DFT results

* C vacancy near the SiO$_{2}$/4H-SiC(11$\bar{2}$0) interface, 6.9 Å into the 4H-SiC from interface 1, at a site bonded to 4 Si: TASK (remark: one site in one model; the same calculation in HSE06 missed its lab check) E(+2/+1) − E$_{V}$ in terms of the 4H-SiC valence band edge 1.31 eV, E(+1/0) − E$_{V}$ in terms of the 4H-SiC valence band edge 1.35 eV, E(0/-2) − E$_{V}$ in terms of the 4H-SiC valence band edge 2.48 eV
* otherwise Cl-covered Ge(001)-2×1, reaction H2O(g) → OH* + H* (dissociative adsorption) at the two atoms of one dimer (bare Ge and bare Ge), 2.56 nm² cell: transition-state theory on HSE06-D3(BJ)//r²SCAN+rVV10 (remark: r2SCAN+rVV10 missed its lab check on barriers) base-10 logarithm of the per-site rate (s⁻¹, per free site) of barrier crossing from the gas at 1 Torr and 300 °C 0.8, base-10 logarithm of the per-site rate (s⁻¹, per free site) of barrier crossing from the gas at 1 Torr and 400 °C 1.0, base-10 logarithm of the per-site rate (s⁻¹, per free site) of barrier crossing from the gas at 1 Torr and 500 °C 1.2, log10 of the rate coefficient in s⁻¹ for crossing the barrier out of the adsorbed state at 300 °C 2.8, log10 of the rate coefficient in s⁻¹ for crossing the barrier out of the adsorbed state at 400 °C 4.2, log10 of the rate coefficient in s⁻¹ for crossing the barrier out of the adsorbed state at 500 °C 5.4
* Cu diffusion along the coincidence interface of Ru(0001) with N-terminated WC-type TaN(0001), matched at 16:13 surface cells, rotated by 13.9°, TaN strained by 2.2% and 2.2%: GGA-PBEsol (remark: the same calculation in r2SCAN missed its lab check; an idealized interface; not relaxed in its magnetic state) E$_{m}$ of the Cu–vacancy complex on Ru sites, ∥ [2$\bar{1}$$\bar{1}$0] 2.22 eV, E$_{m}$ of the Cu–vacancy complex on Ru sites, ∥ [01$\bar{1}$0] 2.22 eV
* hydroxylated (001)-oriented monoclinic HfO$_{2}$ surface with 7.6 × 10¹⁴ bridging OH/cm², band of the Hf-O stretch of OH bonded to three Hf (one mode per cell) at the reacting site after the step O-H* + HfCl4 → O-HfCl3* + HCl, 1.1 nm² cell: GGA-PBEsol (remark: not checked against measurements; the product may have lower forms; less sure, as it couples to atoms that were held) surface-normal component of the infrared intensity per cell 4.1 km/mol